Compound, Symmetry, Theory, Remark, Photon energy at which the direct absorption coefficient reaches 1 μm⁻¹ [eV], Calculated onset energy in excess of the band gap Eg [eV], Photon energy at which the direct absorption coefficient reaches 10 μm⁻¹ [eV], 589 nm absorption coefficient due to k-conserving transitions [per μm], Ideal solar cell efficiency for a 0.5 μm thick absorber with direct absorption only [%]
K2NiIO6, C2/m, r2SCAN shifted to the HSE06 gap, -, 3.46, 0.70, 3.74, 0.00, 1.9
BaDy2CuO5, Pnma, r2SCAN shifted to the HSE06 gap, 4f levels left out, 3.76, 0.01, 3.80, 0.00, 0.4
PdPO4·H2O, C2/c, r2SCAN shifted to the HSE06 gap, -, 2.88, 0.12, 2.92, 0.00, 6.0
F6 Mn1 Rb4, R-3c, r2SCAN+U shifted to the HSE06 gap, -, 6.33, 1.67, 8.26, 0.00, 0.0
apatite-type Pb5(AsO4)3Cl, -, r2SCAN shifted to the HSE06 gap, -, 4.66, 0.36, 4.98, 0.00, 0.0
Zr2TiO6, P42/mnm, r2SCAN shifted to the HSE06 gap, -, 4.63, 0.44, 4.81, 0.00, 0.0
lanthanum dititanate, Cmc21, r2SCAN shifted to the HSE06 gap, -, 4.64, 0.19, 5.16, 0.00, 0.0
Ac1 O8 Tl1 W2, C2/c, r2SCAN shifted to the HSE06 gap, -, 5.13, 0.21, 5.25, 0.00, 0.0